{"compound": "the gas-phase dissociation Zn(OH)(Me-amd)⁺ → Zn(OH) + Me-amd⁺ (rearranged)", "system": "Me-amd: N,N'-dimethylacetamidinato", "method": "ωB97M-V//ωB97X-D3(BJ)", "remark": "not checked against measurements", "dissociation energy at 0 K [eV]": 4.19}
{"compound": "reaction SiHFClBr⁺(g) → SiHClBr⁺(g) + F(g)", "method": "ωB97M-V//ωB97X-D3(BJ)", "remark": "not checked against measurements", "dissociation energy at 0 K [eV]": 3.28}
{"compound": "the gas-phase dissociation MgBr(OH)⁺ → Mg(OH)⁺ + Br", "method": "ωB97M-V//ωB97X-D3(BJ)", "remark": "not checked against measurements", "dissociation energy at 0 K [eV]": 1.15}
{"compound": "gas-phase dissociation Y(MeCp)3⁺ → Y(MeCp)2 + MeCp⁺", "method": "ωB97M-V//ωB97X-D3(BJ)", "remark": "not checked against measurements; a ground state's spin is unsure", "dissociation energy at 0 K [eV]": 5.16}
{"compound": "gas-phase dissociation AlMe2(PH3)⁻ → AlMe2⁻ + PH3", "method": "ωB97M-V//ωB97X-D3(BJ)", "remark": "not checked against measurements", "dissociation energy at 0 K [eV]": 0.06}
{"compound": "the gas-phase dissociation Sn(CH2Ph)Cl3⁻ → Sn(CH2Ph)Cl2⁻ + Cl", "method": "ωB97M-V//ωB97X-D3(BJ)", "remark": "not checked against measurements", "dissociation energy at 0 K [eV]": 2.30}
{"compound": "gas-phase dissociation GaMe2(O2CH)⁺ → GaMe(O2CH) + CH3⁺", "method": "ωB97M-V//ωB97X-D3(BJ)", "remark": "not checked against measurements", "dissociation energy at 0 K [eV]": 3.84}
{"compound": "gas-phase dissociation GeH2(NMe2)⁺ → GeH(NMe2)⁺ + H", "method": "ωB97M-V//ωB97X-D3(BJ)", "remark": "not checked against measurements", "dissociation energy at 0 K [eV]": 3.52}
{"compound": "gas-phase cleavage of TiF(OH)2⁺ into TiF(OH) and OH with charge retention on OH", "method": "ωB97M-V//ωB97X-D3(BJ)", "remark": "not checked against measurements", "dissociation energy at 0 K [eV]": 10.03}
{"compound": "gas-phase dissociation MoCpMe(CO)⁺ → MoCp(CO) + CH3⁺", "method": "ωB97M-V//ωB97X-D3(BJ)", "remark": "not checked against measurements; a ground state's spin is unsure", "dissociation energy at 0 K [eV]": 6.00}
{"compound": "gas-phase dissociation SiMe3(iPr)⁺ → SiMe2(iPr) + CH3⁺", "method": "ωB97M-V//ωB97X-D3(BJ)", "remark": "not checked against measurements", "dissociation energy at 0 K [eV]": 5.32}
{"compound": "gas-phase fragmentation [GaO(OH)]⁺ → [GaO]⁺ + OH", "method": "ωB97M-V//ωB97X-D3(BJ)", "remark": "not checked against measurements; unsure, as CCSD(T) disagrees", "dissociation energy at 0 K [eV]": 3.61}
{"compound": "unimolecular decomposition of isolated SCl⁺ to S and Cl⁺", "method": "ωB97M-V//ωB97X-D3(BJ)", "remark": "not checked against measurements", "dissociation energy at 0 K [eV]": 6.41}
{"compound": "gas-phase dissociation BMe2Br⁺ → BMe2⁺ + Br", "method": "ωB97M-V//ωB97X-D3(BJ)", "remark": "not checked against measurements", "dissociation energy at 0 K [eV]": 0.39}
{"compound": "removal of one neutral chlorine atom from gaseous WF3Cl⁻ to leave WF3⁻", "method": "ωB97M-V//ωB97X-D3(BJ)", "remark": "not checked against measurements", "dissociation energy at 0 K [eV]": 5.02}
{"compound": "the gas-phase dissociation GeCl2(PH3)⁺ → GeCl(PH3)⁺ + Cl", "method": "ωB97M-V//ωB97X-D3(BJ)", "remark": "not checked against measurements", "dissociation energy at 0 K [eV]": 1.84}
{"compound": "removal of one neutral hydrogen atom from gaseous WHCl2⁻ to leave WCl2⁻", "method": "ωB97M-V//ωB97X-D3(BJ)", "remark": "not checked against measurements; a ground state's spin is unsure", "dissociation energy at 0 K [eV]": 2.64}
{"compound": "gas-phase dissociation HNO3⁻ (much stretched) → NO3 + H⁻", "system": "parent molecule: nitric acid", "method": "ωB97M-V//ωB97X-D3(BJ)", "remark": "not checked against measurements", "dissociation energy at 0 K [eV]": 4.47}
{"compound": "the gas-phase dissociation AlMe2(OMe)⁺ → AlMe2 + OCH3⁺ (rearranged)", "method": "ωB97M-V//ωB97X-D3(BJ)", "remark": "not checked against measurements", "dissociation energy at 0 K [eV]": 3.16}
{"compound": "removal of one neutral fluorine atom from gaseous InF(OH)⁻ to leave In(OH)⁻", "method": "ωB97M-V//ωB97X-D3(BJ)", "remark": "not checked against measurements", "dissociation energy at 0 K [eV]": 5.61}
{"compound": "gas-phase dissociation SiHMe3⁺ → SiHMe2⁺ + CH3", "method": "ωB97M-V//ωB97X-D3(BJ)", "remark": "not checked against measurements", "dissociation energy at 0 K [eV]": 0.90}
{"compound": "gas-phase reaction SnH3(CF3)⁻ → SnH2(CF3) + H⁻", "method": "ωB97M-V//ωB97X-D3(BJ)", "remark": "not checked against measurements", "dissociation energy at 0 K [eV]": 2.70}
{"compound": "fragmentation pathway [SiF2I2]⁺ → SiFI2 + [F]⁺ (gas phase)", "method": "ωB97M-V//ωB97X-D3(BJ)", "remark": "not checked against measurements", "dissociation energy at 0 K [eV]": 14.08}
{"compound": "gas-phase reaction HCO⁻ → CO + H⁻", "method": "ωB97M-V//ωB97X-D3(BJ)", "remark": "not checked against measurements", "dissociation energy at 0 K [eV]": 0.20}